DFT results

Crystal, Case, Theory, Remark, Result
HF2⁻ attack on a Ge(SiH3)(OH)F-SiH3 cluster representing SiGe with Ge–Si bond rupture in aqueous medium, "associative pathway, 3 additional explicit waters, etchant concentration 1 mol/L", ωB97M-V/C-PCM//B3LYP-D4, "this method missed its lab check; no saddle was found, so a constrained structure stands in for it", Gibbs energy change at 25 °C on going from the separated reactants to transition state 1 (Ge-F formation accompanied by 2 H transfers) 36.0 kJ mol⁻¹
the aqueous cleavage of the Si-O bond of SiF3-OSi(OH)3 (a cluster model of SiO2) by HF2⁻, "2 further explicit waters, etchant at 1 mol/L, associative path", ωB97M-V/SMD//B3LYP-D4, this method missed its lab check; the vibrations don't confirm a saddle, "ΔG‡(TS1) vs. separated reactants (Si–F formation, 25 °C) 8.6 kJ mol⁻¹"
wet-etch step in which H2SO4 in water breaks the Zr-O bond of the ZrO2 cluster model Zr(OH)3-OZr(OH)3, "reactants plus 3 explicit H2O, preformed etchant complex conc. 1 M, incoming group attaches to the metal first", ωB97M-V/C-PCM//B3LYP-D4, "this method missed its lab check; includes the metal's uptake of water; the metal may hold too few waters; forms with a further bridge, which can be much lower, were left out", "ΔG‡(TS1) vs. separated reactants (Zr–O formation, 25 °C) -135.4 kJ mol⁻¹; second-intermediate free energy referenced to the free reactants (bond not yet broken, entering group other than water bonded to the metal, 25 °C) -208.3 kJ mol⁻¹; free energy of intermediate 3 with respect to the isolated reactants at 25 °C (bond not yet cleaved, metal bearing a new group other than water) -149.9 kJ mol⁻¹"
"the aqueous cleavage of the Si-C bond of SiF3-CH=CH2 (a cluster model of a low-k film, as made or after a plasma) by HF2⁻", "3 further explicit waters, etchant at 1 mol/L, associative path", ωB97M-V/C-PCM//B3LYP-D4, "this method missed its lab check; no saddle was found, so a constrained structure stands in for it", "ΔG‡(TS1) vs. separated reactants (Si–F formation, 25 °C) 34.0 kJ mol⁻¹"